Calculated properties

Formula & Case & Method & Remark & Result \\
\hline
gaseous MoCp2(OMe) & name: bis(cyclopentadienyl)(methoxo)molybdenum & G0W0@ωB97X-D3(BJ)//ωB97X-D3(BJ) & not checked against measurements & E$_B$ of occupied level 25 (numbered from the HOMO, degenerate levels grouped) 26.9 eV; E$_B$ of occupied level 26 (numbered from the HOMO, degenerate levels grouped) 28.7 eV \\
interstitial hydrogen near the interface between amorphous HfO$_2$ and the underlying amorphous Al$_2$O$_3$ & 1.0 Å into the amorphous Al2O3 from interface 1, bonded to 1 O at charge +1, bonded to 1 Al + 1 Hf at charge -1 & HISS & one site in one model; shallow levels aren't counted & q(E$_F$ = E$_{VBM}$), a-HfO$_2$ 1 e; equilibrium charge state at E$_F$ = E$_C$ in a-HfO$_2$ -1 e \\